First-principles data

ZrAg5 (C2/m) by r²SCAN -> imaginary part of the interband dielectric function at 0.5 eV 61, imaginary part of the interband dielectric function at 0.75 eV 49, imaginary part of the interband dielectric function at 1 eV 37, imaginary part of the interband dielectric function at 1.25 eV 28, imaginary part of the interband dielectric function at 1.5 eV 23, imaginary part of the interband dielectric function at 2 eV 16
Sc2Pd9In (P4/mmm, tetragonal) by r²SCAN -> imaginary part of the interband dielectric function at 0.5 eV 69, imaginary part of the interband dielectric function at 0.75 eV 38, imaginary part of the interband dielectric function at 1 eV 19, imaginary part of the interband dielectric function at 1.25 eV 16, imaginary part of the interband dielectric function at 1.5 eV 18, imaginary part of the interband dielectric function at 2 eV 27
Hf5Ge2Si2 (Cmce) by r²SCAN -> imaginary part of the interband dielectric function at 3 eV 13, imaginary part of the interband dielectric function at 5 eV 10
Ca2RhPt3Sb4 (P-4m2) by r²SCAN -> imaginary part of the interband dielectric function at 3 eV 9.3, imaginary part of the interband dielectric function at 5 eV 8.4
Ag5Te6 (C2/m, monoclinic) by r2SCAN+rVV10 -> imaginary part of the interband dielectric function at 3 eV 1.5, imaginary part of the interband dielectric function at 5 eV 6.8
Sc5RuIn4 (P4/mmm, tetragonal) by r²SCAN -> imaginary part of the interband dielectric function at 0.5 eV 39, imaginary part of the interband dielectric function at 0.75 eV 29, imaginary part of the interband dielectric function at 1 eV 29, imaginary part of the interband dielectric function at 1.25 eV 25, imaginary part of the interband dielectric function at 1.5 eV 20, imaginary part of the interband dielectric function at 2 eV 18
LaTiTaIr2 (I-4m2) by r²SCAN -> imaginary part of the interband dielectric function at 3 eV 12, imaginary part of the interband dielectric function at 5 eV 13
Ca2La4As3N2 (I4/mmm, tetragonal) by r2SCAN+rVV10 -> imaginary part of the interband dielectric function at 0.5 eV 3.0, imaginary part of the interband dielectric function at 0.75 eV 0.82, imaginary part of the interband dielectric function at 1 eV 0.24, imaginary part of the interband dielectric function at 1.25 eV 0.24, imaginary part of the interband dielectric function at 1.5 eV 2.7, imaginary part of the interband dielectric function at 2 eV 5.2
La3MgAg4 (P4/mmm, tetragonal) by r²SCAN -> imaginary part of the interband dielectric function at 0.5 eV 85, imaginary part of the interband dielectric function at 0.75 eV 37, imaginary part of the interband dielectric function at 1 eV 25, imaginary part of the interband dielectric function at 1.25 eV 21, imaginary part of the interband dielectric function at 1.5 eV 19, imaginary part of the interband dielectric function at 2 eV 15
iridium disulfide (P-1, triclinic) by r2SCAN+rVV10 -> imaginary part of the interband dielectric function at 0.5 eV 2.4, imaginary part of the interband dielectric function at 0.75 eV 4.6, imaginary part of the interband dielectric function at 1 eV 5.7, imaginary part of the interband dielectric function at 1.25 eV 4.9, imaginary part of the interband dielectric function at 1.5 eV 6.2, imaginary part of the interband dielectric function at 2 eV 13
Ti2Ru3Ga (P4/mmm) by r²SCAN -> imaginary part of the interband dielectric function at 0.5 eV 14, imaginary part of the interband dielectric function at 0.75 eV 7.5, imaginary part of the interband dielectric function at 1 eV 9.5, imaginary part of the interband dielectric function at 1.25 eV 7.3, imaginary part of the interband dielectric function at 1.5 eV 15, imaginary part of the interband dielectric function at 2 eV 25
In15SnBi4 (P4/mmm, tetragonal) by r2SCAN+rVV10 -> imaginary part of the interband dielectric function at 0.5 eV 139, imaginary part of the interband dielectric function at 0.75 eV 81, imaginary part of the interband dielectric function at 1 eV 68, imaginary part of the interband dielectric function at 1.25 eV 48, imaginary part of the interband dielectric function at 1.5 eV 36, imaginary part of the interband dielectric function at 2 eV 23
MgNi3Al2 (P4/mmm, tetragonal) by r²SCAN -> imaginary part of the interband dielectric function at 0.5 eV 42, imaginary part of the interband dielectric function at 0.75 eV 34, imaginary part of the interband dielectric function at 1 eV 19, imaginary part of the interband dielectric function at 1.25 eV 13, imaginary part of the interband dielectric function at 1.5 eV 9.8, imaginary part of the interband dielectric function at 2 eV 8.9
β-palladium hydride by r²SCAN -> imaginary part of the interband dielectric function at 0.5 eV 0.00, imaginary part of the interband dielectric function at 0.75 eV 0.45, imaginary part of the interband dielectric function at 1 eV 11, imaginary part of the interband dielectric function at 1.25 eV 15, imaginary part of the interband dielectric function at 1.5 eV 13, imaginary part of the interband dielectric function at 2 eV 9.2
Fe2PtGa (P4/mmm) by r²SCAN -> imaginary part of the interband dielectric function at 0.5 eV 35, imaginary part of the interband dielectric function at 0.75 eV 49, imaginary part of the interband dielectric function at 1 eV 45, imaginary part of the interband dielectric function at 1.25 eV 33, imaginary part of the interband dielectric function at 1.5 eV 27, imaginary part of the interband dielectric function at 2 eV 19
Ba2IrInN (P4/mmm, tetragonal) by r2SCAN+rVV10 -> imaginary part of the interband dielectric function at 3 eV 6.6, imaginary part of the interband dielectric function at 5 eV 4.4